non-crystalline Ga-Zn oxide of metal composition Ga:Zn = 1:2, Zn atom (bonded to 4 O; 2.40 Å from the defect) at interstitial H (charge +1; as a hydroxyl; nearest metals Zn at 2.3 Å, Zn at 2.4 Å, Ga at 2.5 Å, Zn at 2.8 Å and Zn at 3.0 Å); r2SCAN (remark: not checked against measurements; a learned potential made the glass; without the cell's charged background, about 0.2 eV higher per unit of positive charge; with the core hole its sign may differ); Zn 1s binding energy shift in the initial-state approximation, relative to the Zn mean in the pristine film: -0.09 eV; initial-state contribution to the Zn 1s binding energy shift, referenced to the same atom with no defect present: -0.05 eV
non-crystalline Ga-Zn oxide of metal composition Ga:Zn = 2:1, Zn atom (bonded to 4 O and 1 H; to 4 O without the defect; 1.98 Å from the defect) at an O vacancy with one H 3.5 Å away (charge -1; as H on metal; the missing O was bonded to 2 Ga and 1 Zn; the metals nearest to the vacant site are Ga at 1.3 Å, Ga at 1.8 Å, Zn at 2.1 Å, Ga at 3.2 Å and Ga at 3.5 Å); r2SCAN (remark: not checked against measurements; a learned potential made the glass; metals trap two of the electrons; without the cell's charged background, about 0.2 eV higher per unit of positive charge; with the core hole its sign may differ); Zn 1s binding energy shift in the initial-state approximation, relative to the Zn mean in the pristine film: -0.04 eV; initial-state contribution to the Zn 1s binding energy shift, referenced to the same atom with no defect present: 0.06 eV
non-crystalline In-Zn oxide of metal composition In:Zn = 1:5, Zn atom (bonded to 4 O; to 5 O without the defect; 2.47 Å from the defect) at interstitial H (charge -1; as a hydroxyl; nearest metals Zn at 2.3 Å, Zn at 2.3 Å, Zn at 2.5 Å, Zn at 2.5 Å and In at 2.6 Å); r2SCAN (remark: not checked against measurements; a learned potential made the glass; it may ionize in a larger cell; metals trap two of the electrons, and in HSE06 such forms are almost never as stable as charge +1; without the cell's charged background, about 0.2 eV higher per unit of positive charge; with the core hole its sign may differ); Zn 1s binding energy shift in the initial-state approximation, relative to the Zn mean in the pristine film: 0.16 eV; initial-state contribution to the Zn 1s binding energy shift, referenced to the same atom with no defect present: 0.10 eV
amorphous Ga-Zn oxide (Ga:Zn = 1:1), Zn atom (bonded to 4 O; 3.85 Å from the defect) at an O vacancy holding two H (charge +2; as one H on metal and a hydroxyl; the missing O was bonded to 2 Ga and 1 Zn; nearest metals Ga at 1.9 Å, Ga at 1.9 Å, Ga at 3.5 Å, Zn at 3.8 Å and Ga at 3.8 Å); r2SCAN (remark: not checked against measurements; a learned potential made the glass; includes a lasting rearrangement of the glass; without the cell's charged background, about 0.2 eV higher per unit of positive charge; with the core hole its sign may differ); Zn 1s binding energy shift in the initial-state approximation, relative to the Zn mean in the pristine film: 0.48 eV; initial-state contribution to the Zn 1s binding energy shift, referenced to the same atom with no defect present: -0.01 eV
non-crystalline In-Zn oxide of metal composition In:Zn = 1:2, Zn atom (bonded to 5 O; 3.20 Å from the defect) at interstitial H (charge -1; as H on metal; nearest metals Zn at 1.7 Å, Zn at 1.8 Å, In at 2.9 Å, Zn at 3.0 Å and Zn at 3.2 Å); r2SCAN (remark: not checked against measurements; a learned potential made the glass; usually not the lowest form at this charge; without the cell's charged background, about 0.2 eV higher per unit of positive charge; with the core hole its sign may differ); Zn 1s binding energy shift in the initial-state approximation, relative to the Zn mean in the pristine film: -0.09 eV; initial-state contribution to the Zn 1s binding energy shift, referenced to the same atom with no defect present: -0.26 eV
a-In–Ga–Zn–O with cation ratio In:Ga:Zn = 1:2:1, Zn atom (bonded to 4 O; 1.57 Å from the defect) at an O vacancy (charge 0; the missing O was bonded to 1 In and 2 Zn; nearest metals Zn at 1.6 Å, In at 1.6 Å, Zn at 1.9 Å, Ga at 3.4 Å and Ga at 3.6 Å); r2SCAN (remark: not checked against measurements; a learned potential made the glass; with the core hole its sign may differ); Zn 1s binding energy shift in the initial-state approximation, relative to the Zn mean in the pristine film: 0.74 eV; initial-state contribution to the Zn 1s binding energy shift, referenced to the same atom with no defect present: 0.74 eV
a-In–Ga–Zn–O with cation ratio In:Ga:Zn = 1:1:4, Zn atom (bonded to 4 O; 2.54 Å from the defect) at interstitial H (charge -1; as a hydroxyl; nearest metals Zn at 2.3 Å, Zn at 2.5 Å, Zn at 2.5 Å, Zn at 2.6 Å and Zn at 2.9 Å); r2SCAN (remark: not checked against measurements; a learned potential made the glass; metals trap two of the electrons, and in HSE06 such forms are almost never as stable as charge +1; includes a lasting rearrangement of the glass; without the cell's charged background, about 0.2 eV higher per unit of positive charge; with the core hole its sign may differ); Zn 1s binding energy shift in the initial-state approximation, relative to the Zn mean in the pristine film: 0.26 eV; initial-state contribution to the Zn 1s binding energy shift, referenced to the same atom with no defect present: 0.06 eV
amorphous In-Ga-Zn oxide (In:Ga:Zn = 1:3:6), Zn atom (bonded to 5 O; to 4 O without the defect; 3.89 Å from the defect) at an O vacancy holding two H (charge 0; as two H on metals; the missing O was bonded to 1 Ga and 3 Zn; nearest metals Ga at 1.6 Å, Zn at 2.1 Å, Zn at 2.2 Å, Zn at 2.7 Å and Zn at 3.4 Å); r2SCAN (remark: not checked against measurements; a learned potential made the glass; with the core hole its sign may differ); Zn 1s binding energy shift in the initial-state approximation, relative to the Zn mean in the pristine film: -0.02 eV; initial-state contribution to the Zn 1s binding energy shift, referenced to the same atom with no defect present: 0.06 eV
amorphous Ga-Zn oxide (Ga:Zn = 1:5), Zn atom (bonded to 4 O and 1 H; to 4 O without the defect; 2.22 Å from the defect) at interstitial H (charge -1; as H on metal; nearest metals Zn at 1.7 Å, Zn at 1.7 Å, Zn at 2.2 Å, Zn at 2.8 Å and Zn at 3.4 Å); r2SCAN (remark: not checked against measurements; a learned potential made the glass; usually not the lowest form at this charge; without the cell's charged background, about 0.2 eV higher per unit of positive charge; with the core hole its sign may differ); Zn 1s binding energy shift in the initial-state approximation, relative to the Zn mean in the pristine film: -0.14 eV; initial-state contribution to the Zn 1s binding energy shift, referenced to the same atom with no defect present: 0.01 eV